Simulation summary

formula	symmetry	system	theory	remark	result
Ti2AlN	P63/mmc	monocrystalline with (10-11) top facet, current flow in the plane of that facet and normal to [-12-10], zero surface specularity	r²SCAN + a Boltzmann size-effect model	not checked against measurements; its bulk resistivity comes from a calculation that missed its lab check	ρ(295 K) of a square wire, w = h = 5 nm 43.9 μΩ-cm; ρ(295 K) of a square wire, w = h = 10 nm 34.2 μΩ-cm; ρ(295 K) of a square wire, w = h = 20 nm 29.0 μΩ-cm
gallium	Cmcm	(100) surface orientation, [001] transport direction, no grain boundaries, purely diffuse surface scattering	r²SCAN + a Boltzmann size-effect model	not checked against measurements; the lattice has imaginary phonons at 295 K in one or more functionals	ρ(295 K) of a square wire, w = h = 5 nm 19.2 μΩ-cm; ρ(295 K) of a square wire, w = h = 10 nm 13.3 μΩ-cm; ρ(295 K) of a square wire, w = h = 20 nm 10.3 μΩ-cm
beta-PdCu	-	monocrystalline with (001) top facet, current flow in the plane of that facet and normal to [100], zero surface specularity	r²SCAN + a Boltzmann size-effect model	not checked against measurements; its bulk resistivity comes from a calculation that missed its lab check	ρ(295 K) of a square wire, w = h = 5 nm 30.4 μΩ-cm; ρ(295 K) of a square wire, w = h = 10 nm 17.8 μΩ-cm; ρ(295 K) of a square wire, w = h = 20 nm 11.0 μΩ-cm
CrB-type tantalum monoboride	-	monocrystalline with (101) top facet, current flow in the plane of that facet and normal to [10-1], zero surface specularity	r²SCAN + a Boltzmann size-effect model	not checked against measurements; its bulk resistivity comes from a calculation that missed its lab check	ρ(295 K) of a square wire, w = h = 5 nm 30.1 μΩ-cm; ρ(295 K) of a square wire, w = h = 10 nm 19.4 μΩ-cm; ρ(295 K) of a square wire, w = h = 20 nm 13.7 μΩ-cm
Heusler ScCu2In	Fm-3m	averaged over orientations, single crystal with fully diffuse surfaces	r²SCAN + spin-orbit coupling + a Boltzmann size-effect model	not checked against measurements; its bulk resistivity comes from a calculation that missed its lab check	ρ(295 K) of a square wire, w = h = 5 nm 41.9 μΩ-cm; ρ(295 K) of a square wire, w = h = 10 nm 27.8 μΩ-cm; ρ(295 K) of a square wire, w = h = 20 nm 20.7 μΩ-cm; ρ(295 K) of a square wire, w = h = 50 nm 16.6 μΩ-cm
Pt2Al3	P-3m1	monocrystalline with (10-10) top facet, current flow in the plane of that facet and normal to [-12-10], zero surface specularity	r²SCAN + a Boltzmann size-effect model	not checked against measurements; its bulk resistivity comes from a calculation that missed its lab check	ρ(295 K) of a square wire, w = h = 5 nm 52.1 μΩ-cm; ρ(295 K) of a square wire, w = h = 10 nm 32.7 μΩ-cm; ρ(295 K) of a square wire, w = h = 20 nm 21.7 μΩ-cm
Ni3Sn	Pmmn	top-surface normal (100), J ∥ [001], single crystal, p = 0, b > a setting	r²SCAN + a Boltzmann size-effect model	not checked against measurements; its bulk resistivity comes from a calculation that missed its lab check	ρ(295 K) of a square wire, w = h = 5 nm 28.8 μΩ-cm; ρ(295 K) of a square wire, w = h = 10 nm 17.8 μΩ-cm; ρ(295 K) of a square wire, w = h = 20 nm 12.3 μΩ-cm
half-Heusler MgNiSb	F-43m	monocrystalline with (111) top facet, current flow in the plane of that facet and normal to [10-1], zero surface specularity	r²SCAN + a Boltzmann size-effect model	not checked against measurements; its bulk resistivity comes from a calculation that missed its lab check	ρ(295 K) of a square wire, w = h = 5 nm 29.3 μΩ-cm; ρ(295 K) of a square wire, w = h = 10 nm 18.7 μΩ-cm; ρ(295 K) of a square wire, w = h = 20 nm 13.5 μΩ-cm
B19 WIr	Pmma	averaged over orientations, single crystal with fully diffuse surfaces	r²SCAN + spin-orbit coupling + a Boltzmann size-effect model	not checked against measurements; its bulk resistivity comes from a calculation that missed its lab check	ρ(295 K) of a square wire, w = h = 5 nm 32.1 μΩ-cm; ρ(295 K) of a square wire, w = h = 10 nm 22.9 μΩ-cm; ρ(295 K) of a square wire, w = h = 20 nm 18.3 μΩ-cm; ρ(295 K) of a square wire, w = h = 50 nm 15.7 μΩ-cm
Al3Ni	Pnma	monocrystalline with (100) top facet, current flow in the plane of that facet and normal to [001], zero surface specularity	r²SCAN + a Boltzmann size-effect model	not checked against measurements; its bulk resistivity comes from a calculation that missed its lab check	ρ(295 K) of a square wire, w = h = 5 nm 34.9 μΩ-cm; ρ(295 K) of a square wire, w = h = 10 nm 23.5 μΩ-cm; ρ(295 K) of a square wire, w = h = 20 nm 17.6 μΩ-cm
YRh2Si2	I4/mmm	(100) surface orientation, [010] transport direction, no grain boundaries, purely diffuse surface scattering	r²SCAN + a Boltzmann size-effect model	not checked against measurements; its bulk resistivity comes from a calculation that missed its lab check	ρ(295 K) of a square wire, w = h = 5 nm 70.5 μΩ-cm; ρ(295 K) of a square wire, w = h = 10 nm 48.4 μΩ-cm; ρ(295 K) of a square wire, w = h = 20 nm 36.7 μΩ-cm
nickel monosilicide	Pmmn	averaged over orientations, grain-boundary-free, specularity parameter 0, a shorter than b	r²SCAN + a Boltzmann size-effect model	not checked against measurements; its bulk resistivity comes from a calculation that missed its lab check	ρ(295 K) of a square wire, w = h = 5 nm 37.2 μΩ-cm; ρ(295 K) of a square wire, w = h = 10 nm 23.4 μΩ-cm; ρ(295 K) of a square wire, w = h = 20 nm 16.4 μΩ-cm; ρ(295 K) of a square wire, w = h = 50 nm 12.2 μΩ-cm
tetragonal yttrium dicarbide	-	monocrystalline with (111) top facet, current flow in the plane of that facet and normal to [1-10], zero surface specularity	r²SCAN + a Boltzmann size-effect model	not checked against measurements; its bulk resistivity comes from a calculation that missed its lab check	ρ(295 K) of a square wire, w = h = 5 nm 25.8 μΩ-cm; ρ(295 K) of a square wire, w = h = 10 nm 18.3 μΩ-cm; ρ(295 K) of a square wire, w = h = 20 nm 14.5 μΩ-cm
hafnium lead carbide MAX phase	-	(10-10) surface orientation, [-12-10] transport direction, no grain boundaries, purely diffuse surface scattering	r²SCAN + a Boltzmann size-effect model	not checked against measurements; its bulk resistivity comes from a calculation that missed its lab check	ρ(295 K) of a square wire, w = h = 5 nm 27.0 μΩ-cm; ρ(295 K) of a square wire, w = h = 10 nm 19.6 μΩ-cm; ρ(295 K) of a square wire, w = h = 20 nm 15.8 μΩ-cm
YNi2Ge2	I4/mmm	(111) surface orientation, [1-10] transport direction, no grain boundaries, purely diffuse surface scattering	r²SCAN + a Boltzmann size-effect model	not checked against measurements; its bulk resistivity comes from a calculation that missed its lab check	ρ(295 K) of a square wire, w = h = 5 nm 54.5 μΩ-cm; ρ(295 K) of a square wire, w = h = 10 nm 42.2 μΩ-cm; ρ(295 K) of a square wire, w = h = 20 nm 35.6 μΩ-cm
NbRh3	P63/mmc	(10-10) surface orientation, [0001] transport direction, no grain boundaries, purely diffuse surface scattering	r²SCAN + a Boltzmann size-effect model	not checked against measurements; its bulk resistivity comes from a calculation that missed its lab check	ρ(295 K) of a square wire, w = h = 5 nm 19.0 μΩ-cm; ρ(295 K) of a square wire, w = h = 10 nm 15.0 μΩ-cm; ρ(295 K) of a square wire, w = h = 20 nm 12.8 μΩ-cm
LaOs2Si2	I4/mmm	(111) surface orientation, [1-10] transport direction, no grain boundaries, purely diffuse surface scattering	r²SCAN + a Boltzmann size-effect model	not checked against measurements; its bulk resistivity comes from a calculation that missed its lab check	ρ(295 K) of a square wire, w = h = 5 nm 69.4 μΩ-cm; ρ(295 K) of a square wire, w = h = 10 nm 48.3 μΩ-cm; ρ(295 K) of a square wire, w = h = 20 nm 37.3 μΩ-cm
CaCu2Si2	I4/mmm	(001) top surface, current along [100], single crystal with fully diffuse surfaces	r²SCAN + a Boltzmann size-effect model	not checked against measurements; its bulk resistivity comes from a calculation that missed its lab check	ρ(295 K) of a square wire, w = h = 5 nm 39.9 μΩ-cm; ρ(295 K) of a square wire, w = h = 10 nm 24.3 μΩ-cm; ρ(295 K) of a square wire, w = h = 20 nm 16.5 μΩ-cm
V2B3	Cmcm	monocrystalline with (101) top facet, current flow in the plane of that facet and normal to [10-1], zero surface specularity	r²SCAN + a Boltzmann size-effect model	not checked against measurements; its bulk resistivity comes from a calculation that missed its lab check	ρ(295 K) of a square wire, w = h = 5 nm 42.6 μΩ-cm; ρ(295 K) of a square wire, w = h = 10 nm 29.4 μΩ-cm; ρ(295 K) of a square wire, w = h = 20 nm 22.8 μΩ-cm
LaNi2Si	R-3m	monocrystalline with (0001) top facet, current flow in the plane of that facet and normal to [11-20], zero surface specularity	r²SCAN + a Boltzmann size-effect model	not checked against measurements; its bulk resistivity comes from a calculation that missed its lab check	ρ(295 K) of a square wire, w = h = 5 nm 25.0 μΩ-cm; ρ(295 K) of a square wire, w = h = 10 nm 18.7 μΩ-cm; ρ(295 K) of a square wire, w = h = 20 nm 15.4 μΩ-cm
Au3In	Pmmn	(110) top surface, current in that plane and perpendicular to [001], single crystal with fully diffuse surfaces, with the a axis shorter than b	r²SCAN + a Boltzmann size-effect model	not checked against measurements; its bulk resistivity comes from a calculation that missed its lab check	ρ(295 K) of a square wire, w = h = 5 nm 28.0 μΩ-cm; ρ(295 K) of a square wire, w = h = 10 nm 19.3 μΩ-cm; ρ(295 K) of a square wire, w = h = 20 nm 15.0 μΩ-cm
LiIrAl2	Fm-3m	(110) top surface, current along [1-10], single crystal with fully diffuse surfaces	r²SCAN + a Boltzmann size-effect model	not checked against measurements; its bulk resistivity comes from a calculation that missed its lab check	ρ(295 K) of a square wire, w = h = 5 nm 25.7 μΩ-cm; ρ(295 K) of a square wire, w = h = 10 nm 17.8 μΩ-cm; ρ(295 K) of a square wire, w = h = 20 nm 13.7 μΩ-cm
D022 HfGa3	I4/mmm	monocrystalline with (110) top facet, current flow in the plane of that facet and normal to [1-11], zero surface specularity	r²SCAN + a Boltzmann size-effect model	not checked against measurements; its bulk resistivity comes from a calculation that missed its lab check	ρ(295 K) of a square wire, w = h = 5 nm 38.3 μΩ-cm; ρ(295 K) of a square wire, w = h = 10 nm 24.7 μΩ-cm; ρ(295 K) of a square wire, w = h = 20 nm 17.8 μΩ-cm
CrB-type ZrAl	-	monocrystalline with (100) top facet, current flow in the plane of that facet and normal to [001], zero surface specularity	r²SCAN + a Boltzmann size-effect model	not checked against measurements; its bulk resistivity comes from a calculation that missed its lab check	ρ(295 K) of a square wire, w = h = 5 nm 100 μΩ-cm; ρ(295 K) of a square wire, w = h = 10 nm 73.7 μΩ-cm; ρ(295 K) of a square wire, w = h = 20 nm 61.0 μΩ-cm
C15 TiCr2	-	monocrystalline with (110) top facet, current flow in the plane of that facet and normal to [1-10], zero surface specularity	r²SCAN + a Boltzmann size-effect model	not checked against measurements; its bulk resistivity comes from a calculation that missed its lab check	ρ(295 K) of a square wire, w = h = 5 nm 40.5 μΩ-cm; ρ(295 K) of a square wire, w = h = 10 nm 27.6 μΩ-cm; ρ(295 K) of a square wire, w = h = 20 nm 20.8 μΩ-cm
Rh2Si	Pnma	grain-boundary-free, perfectly rough surfaces (p = 0), orientationally averaged	r²SCAN + a Boltzmann size-effect model	not checked against measurements; its bulk resistivity comes from a calculation that missed its lab check	ρ(295 K) of a square wire, w = h = 5 nm 84.5 μΩ-cm; ρ(295 K) of a square wire, w = h = 10 nm 69.4 μΩ-cm; ρ(295 K) of a square wire, w = h = 20 nm 62.1 μΩ-cm; ρ(295 K) of a square wire, w = h = 50 nm 57.9 μΩ-cm
copper disulfide	Pnnm	(010) surface orientation, [001] transport direction, no grain boundaries, purely diffuse surface scattering	r²SCAN + a Boltzmann size-effect model	not checked against measurements; its bulk resistivity comes from a calculation that missed its lab check	ρ(295 K) of a square wire, w = h = 5 nm 48.0 μΩ-cm; ρ(295 K) of a square wire, w = h = 10 nm 35.8 μΩ-cm; ρ(295 K) of a square wire, w = h = 20 nm 29.7 μΩ-cm
B19 AuCd	-	grain-boundary-free, perfectly rough surfaces (p = 0), orientationally averaged	RPBE + a Boltzmann size-effect model	not checked against measurements; its bulk resistivity comes from a calculation that missed its lab check	ρ(295 K) of a square wire, w = h = 5 nm 29.4 μΩ-cm; ρ(295 K) of a square wire, w = h = 10 nm 19.8 μΩ-cm; ρ(295 K) of a square wire, w = h = 20 nm 14.9 μΩ-cm; ρ(295 K) of a square wire, w = h = 50 nm 12.2 μΩ-cm
B1 hafnium nitride	-	(110) surface orientation, [1-10] transport direction, no grain boundaries, purely diffuse surface scattering	r²SCAN + a Boltzmann size-effect model	not checked against measurements; its bulk resistivity comes from a calculation that missed its lab check	ρ(295 K) of a square wire, w = h = 5 nm 28.2 μΩ-cm; ρ(295 K) of a square wire, w = h = 10 nm 21.4 μΩ-cm; ρ(295 K) of a square wire, w = h = 20 nm 18.2 μΩ-cm
CrB-type vanadium monoboride	-	grain-boundary-free, perfectly rough surfaces (p = 0), orientationally averaged	PBEsol + a Boltzmann size-effect model	not checked against measurements; its bulk resistivity comes from a calculation that missed its lab check	ρ(295 K) of a square wire, w = h = 5 nm 35.3 μΩ-cm; ρ(295 K) of a square wire, w = h = 10 nm 22.2 μΩ-cm; ρ(295 K) of a square wire, w = h = 20 nm 15.5 μΩ-cm; ρ(295 K) of a square wire, w = h = 50 nm 11.5 μΩ-cm
Ti2AlC MAX phase	P63/mmc	(0001) top surface, current in that plane and perpendicular to [11-20], single crystal with fully diffuse surfaces	r²SCAN + a Boltzmann size-effect model	not checked against measurements; its bulk resistivity comes from a calculation that missed its lab check	ρ(295 K) of a square wire, w = h = 5 nm 20.8 μΩ-cm; ρ(295 K) of a square wire, w = h = 10 nm 15.1 μΩ-cm; ρ(295 K) of a square wire, w = h = 20 nm 11.8 μΩ-cm
Ni2ScAl	Fm-3m	averaged over orientations, single crystal with fully diffuse surfaces	r²SCAN + a Boltzmann size-effect model	not checked against measurements; its bulk resistivity comes from a calculation that missed its lab check	ρ(295 K) of a square wire, w = h = 5 nm 33.6 μΩ-cm; ρ(295 K) of a square wire, w = h = 10 nm 23.1 μΩ-cm; ρ(295 K) of a square wire, w = h = 20 nm 18.1 μΩ-cm; ρ(295 K) of a square wire, w = h = 50 nm 15.3 μΩ-cm